DFT results

formula; symmetry; system; method; result
rocksalt PbSe(110) surface; Fm3̄m; 6.6-Å-thick slab; DFT (PBE); "mean nearest-neighbour (NN) spacing 3.026 Å; distance between the top and bottom atomic planes of the slab 4.209 Å; shortest interatomic contact 3.008 Å"
MgSiN2; R-3m; (10-10) surface, 6.5 Å film; DFT (PBEsol); "mean nearest-neighbour (NN) spacing 1.893 Å; distance between the top and bottom atomic planes of the slab 6.687 Å; shortest interatomic contact 1.723 Å"
chalcopyrite CuGaSe₂(110) surface; -; 5.9-Å-thick slab; DFT (r2SCAN); "mean nearest-neighbour (NN) spacing 2.362 Å; distance between the top and bottom atomic planes of the slab 4.579 Å; shortest interatomic contact 2.324 Å"
HfSnO₄(001) surface; P2₁/c; 5.3-Å-thick slab; DFT (r2SCAN); "mean nearest-neighbour (NN) spacing 1.969 Å; distance between the top and bottom atomic planes of the slab 4.261 Å; shortest interatomic contact 1.938 Å"
Sn; -; (110) film, ≈12 Å thick, Sn → In substitution at the outermost Sn sites; DFT (PBEsol); "mean nearest-neighbour (NN) spacing 2.988 Å; thickness t measured between outermost atomic centres 10.26 Å; separation between a replacement atom and the closest atom in the rest of the thin film 3.016 Å"
bcc Fe(111) surface; -; 5.7-Å-thick slab; DFT (PBE); "mean nearest-neighbour (NN) spacing 2.404 Å; distance between the top and bottom atomic planes of the slab 4.796 Å; shortest interatomic contact 2.398 Å"
NiSi(010) surface; Pmmn; 9.8-Å-thick slab; DFT (PBEsol); "mean nearest-neighbour (NN) spacing 2.313 Å; distance between the top and bottom atomic planes of the slab 8.162 Å; shortest interatomic contact 2.267 Å"
α-Al₂O₃(0001) surface; -; 8.8-Å-thick slab; DFT (PBE); "mean nearest-neighbour (NN) spacing 1.807 Å; distance between the top and bottom atomic planes of the slab 6.756 Å; shortest interatomic contact 1.705 Å"